{"compound": "Mn2FeAs", "space_group": "#216", "system": "+1% isotropic strain within the (110) plane", "method": "PBEsol", "orbital moment m_orb of the most strongly magnetic element [μB]": 0.015, "ΔE vs. the undeformed cell [meV per atom]": 2.566, "average in-plane stress (σ_xx + σ_yy)/2 (tensile > 0) [GPa]": 3.667}
{"compound": "Sr2Au10AlGa", "space_group": "#115", "method": "LDA", "density of states N(E) averaged over approximately E_F ± 0.4 eV [states/eV per atom]": 0.334}
{"compound": "CrAs3Se6S2", "space_group": "C2/m", "method": "vdW-DF2", "density of states N(E) averaged over approximately E_F ± 0.4 eV [states/eV per atom]": 0.400, "spin polarisation of the electronic states near the Fermi level [%]": 2.66, "max. atomic spin moment m_s [μB]": 2.424}
{"compound": "kaliochalcite (KH3Cu2S2O10)", "method": "HSE06", "max. atomic spin moment m_s [μB]": 0.779}
{"compound": "Hf2C", "space_group": "#164", "method": "r²SCAN", "enthalpy of formation [eV per atom]": -0.76}
{"compound": "BaSrZnBi2", "space_group": "#36", "system": "using the BaCaZnBi2 cell parameters", "method": "PBEsol", "calculated energy gap [eV]": 0.00}
{"compound": "TiSn2O6", "space_group": "#162", "system": "P-31m ordering, 67% unlike pairs", "method": "HSE06", "calculated energy gap [eV]": 3.93}
{"compound": "LaTiAl2O6", "space_group": "#164", "method": "PBEsol", "enthalpy of formation [eV per atom]": -2.96}
{"compound": "fcc argon", "method": "PET-OMat-S+D3(BJ) (machine-learned potential)", "mean atomic volume [Å3/atom]": 39.1}
{"compound": "SrIr2P2", "space_group": "#139", "method": "PBEsol", "mean atomic volume [Å3/atom]": 18.2}
{"compound": "HfFeAl5", "space_group": "#123", "system": "-3.6% biaxial strain parallel to (110), zero out-of-plane strain", "method": "rSCAN", "remark": "doubtful: the average over energy may be far from the value at the Fermi level itself, and can even change the other way", "density of states N(E) averaged over approximately E_F ± 0.2 eV [states/eV per atom]": 0.345}
{"compound": "W2ReS6", "space_group": "#187", "method": "HSE06+D3(BJ)", "calculated energy gap [eV]": 0.00}
{"compound": "InGaAl2P4", "space_group": "#160", "method": "r²SCAN", "mean atomic volume [Å3/atom]": 21.7}
{"compound": "CdZn3Se2Te2", "space_group": "#160", "method": "PBEsol", "enthalpy of formation [eV per atom]": -0.50}
{"compound": "MgIn2SiN4", "space_group": "#121", "method": "RPA@r2SCAN", "enthalpy of formation [eV per atom]": -0.62}
{"compound": "BaCuGa2", "space_group": "Cmcm", "method": "HSE12s", "calculated energy gap [eV]": 0.00}
{"compound": "CaPdO3", "space_group": "P63mc", "method": "r²SCAN", "remark": "doubtful", "conduction-band effective mass [mₑ]": 2.99}
{"compound": "Sn4GeSi3", "space_group": "#156", "system": "3 GPa", "method": "vdW-DF3-opt2", "density of states N(E) averaged over approximately E_F ± 0.2 eV [states/eV per atom]": 0.264}
{"compound": "Sn3Ti2SSe9", "space_group": "P3m1", "method": "B3PW91", "calculated E_g^dir [eV]": 1.284}
{"compound": "Zr4C3O", "space_group": "#166", "method": "PBEsol", "calculated energy gap [eV]": 0.00}
{"compound": "Ru4Ni5Pt", "space_group": "#38", "system": "using the Co4Ni5Pt cell parameters", "method": "PBEsol", "density of states N(E) averaged over approximately E_F ± 0.2 eV [states/eV per atom]": 1.209}
{"compound": "PdFe2Te4", "space_group": "#12", "method": "PET-OMat-S (machine-learned potential)", "remark": "without LO-TO splitting", "highest phonon wavenumber at q = 0 (without LO–TO splitting) [cm-1]": 205}
{"compound": "Rb4F3Br", "space_group": "#47", "method": "vdW-DF-cx", "remark": "without LO-TO splitting", "highest phonon wavenumber at q = 0 (without LO–TO splitting) [cm-1]": 215}
{"compound": "nitrogen (N)", "space_group": "#15", "system": "6 GPa", "method": "BEEF-vdW", "hole conductivity effective mass (directional harmonic mean) [mₑ]": 3.531}